Computed values

HSE06 hybrid DFT run on α-quartz SiO2 (P3221), substitutional nitrogen on the oxygen site, total magnetic moment 1 μB for q = 0 and 0 μB for q = -1 (remark: such values missed their lab check) finished: emission width at 0 K (electron capture at charge 0) = 0.73 eV, emission width at 0 K (hole capture at charge -1) = 0.72 eV
HISS run on monoclinic HfO2, titanium interstitial defect, total magnetic moment 0 μB for q = +4 and 1 μB for q = +3 (remark: such values missed their lab check) finished: emission width at 0 K (electron capture at charge +4) = 0.52 eV
HSE06 hybrid DFT run on HfSiO4 (I41/amd), oxygen vacancy, total magnetic moment 0 μB for q = -2 and 1 μB for q = -3 (remark: the spin is unsure; such values missed their lab check) finished: emission width at 0 K (hole capture at charge -3) = 0.55 eV
DD-r²SCAN run on β-Ga2O3 (C2/m), Ni on Ga's site, on the Ga site with 6 O neighbours at a mean 2.00 Å, net spin 1 μB at charge 0 and 2 μB at charge -1 (remark: such values missed their lab check) finished: emission width at 0 K (electron capture at charge 0) = 0.63 eV
HSE06 hybrid DFT run on beta-Si3N4 (P63/m), interstitial Rh, net spin 1 μB at charge -2 and 0 μB at charge -3 (remark: one charge is never the lowest (negative U); the same atoms are lower as another defect; such values missed their lab check) finished: emission width at 0 K (hole capture at charge -3) = 0.55 eV
DD-r²SCAN run on GaN, complex formed by substitutional silicon on the gallium site and a nitrogen vacancy, M_tot = 1 μ_B at q = +3, M_tot = 0 μ_B at q = +2, metastable state at q = +2 (remark: one charge is never the lowest (negative U); the pair isn't bound at some charges; such values missed their lab check) finished: emission width at 0 K (electron capture at charge +3) = 0.42 eV
r2SCAN meta-GGA run on Si, magnesium interstitial defect, total magnetic moment 0 μB for q = +2 and 1 μB for q = +1 (remark: depends on the cell's size; such values missed their lab check) finished: emission width at 0 K (electron capture at charge +2) = 0.03 eV, emission width at 0 K (hole capture at charge +1) = 0.03 eV
r2SCAN meta-GGA run on cubic diamond (C), germanium–vacancy pair, total magnetic moment 1 μB for q = -1 and 0 μB for q = -2 (remark: such values missed their lab check) finished: emission width at 0 K (electron capture at charge -1) = 0.15 eV, emission width at 0 K (hole capture at charge -2) = 0.10 eV
HISS run on 4H-SiC (P63mc), carbon divacancy, hk configuration on C sites, total magnetic moment 0 μ_B for q = +2 and 1 μ_B for q = +1 (remark: such values missed their lab check) finished: emission width at 0 K (electron capture at charge +2) = 0.41 eV, emission width at 0 K (hole capture at charge +1) = 0.41 eV
HISS run on monoclinic ZrO2 (P21/c), substitutional rhodium on the zirconium site, total magnetic moment 1 μB for q = 0 and 0 μB for q = -1 (remark: the host also self-traps holes; such values missed their lab check) finished: emission width at 0 K (hole capture at charge -1) = 0.54 eV
HISS run on Ge, bismuth–vacancy pair, total magnetic moment 2 μB for q = -1 and 1 μB for q = -2 (remark: the spin is unsure; such values missed their lab check) finished: emission width at 0 K (electron capture at charge -1) = 0.08 eV, emission width at 0 K (hole capture at charge -2) = 0.08 eV
DD-r²SCAN run on bixbyite In2O3 (Ia-3), vacancy of In, on the In site with 6 O neighbours at a mean 2.19 Å, net spin 2 μB at charge +1 and 1 μB at charge 0 (remark: the same atoms are lower as another defect; such values missed their lab check) finished: emission width at 0 K (electron capture at charge +1) = 0.49 eV
DD-r²SCAN run on zinc-blende GaAs (F-43m), Ti on Ga's site, net spin 1 μB at charge 0 and 2 μB at charge -1 (remark: such values missed their lab check) finished: emission width at 0 K (electron capture at charge 0) = 0.10 eV, emission width at 0 K (hole capture at charge -1) = 0.10 eV
HISS run on InGaZnO4 (P2/m), Tc on Ga's site, with its cations ordered, net spin 2 μB at charge +2 and 3 μB at charge +1 (remark: a lower electronic state was found; such values missed their lab check) finished: emission width at 0 K (hole capture at charge +1) = 0.56 eV
HISS run on alpha-Al2O3 (R-3c), Sb on Al's site, net spin 0 μB at charge +2 and 1 μB at charge +1 (remark: one charge is never the lowest (negative U); such values missed their lab check) finished: emission width at 0 K (electron capture at charge +2) = 0.86 eV, emission width at 0 K (hole capture at charge +1) = 0.81 eV